Computed values

According to DFT-HSE06, Li3PSSe3 (Cm) has a volume per atom of 22.1 Å³ per atom. At the DFT (LDA) level, InGa3Sb4 (Pmm2) shows a volume per atom of 29.2 Å³ per atom. At the r2SCAN+D3(BJ)-ATM level, Sn3Si4C3 (Cm) shows a volume per atom of 16.3 Å³ per atom. At the DFT-r2SCAN level, ordered Cd0.5Zn0.5Te (P3m1) shows a volume per atom of 31.8 Å³ per atom.